First-principles data

| Compound | Space group | Case | Functional | Remark | Result |
|---|---|---|---|---|---|
| SbAs7 | Pm | biaxially strained by +0.5% in the (100) plane | LDA | doubtful | average DOS within approximately ±0.2 eV of the Fermi level 0.104 states/eV per atom |
| HfTaCN | P3m1 | - | r²SCAN | - | average DOS within approximately ±0.2 eV of the Fermi level 0.182 states/eV per atom; average band velocity magnitude at EF 4.909 10⁵ m/s |
| Ge7C | P3m1 | - | optB88-vdW | doubtful | average DOS within approximately ±0.2 eV of the Fermi level 0.076 states/eV per atom |
| Pd2Ni2GeSi3 | Pm | - | LDA | - | average DOS within approximately ±0.2 eV of the Fermi level 0.327 states/eV per atom |
| RuNi | P4/mmm | - | GGA-PBEsol | - | average DOS within approximately ±0.2 eV of the Fermi level 1.353 states/eV per atom; average band velocity magnitude at EF 3.715 10⁵ m/s |
| PtAg | Pm-3m | - | TPSS | doubtful | average DOS within approximately ±0.2 eV of the Fermi level 0.857 states/eV per atom |
| RuNbN2 | P4/mmm | - | LDA | - | average DOS within approximately ±0.2 eV of the Fermi level 0.559 states/eV per atom; average band velocity magnitude at EF 3.936 10⁵ m/s |
| HfRuN2 | P3m1 | - | r²SCAN+rVV10 | doubtful: the cells may differ in a second way, such as a distortion that only some of them made, so their differences needn't come from the stated change | average DOS within approximately ±0.2 eV of the Fermi level 0.218 states/eV per atom |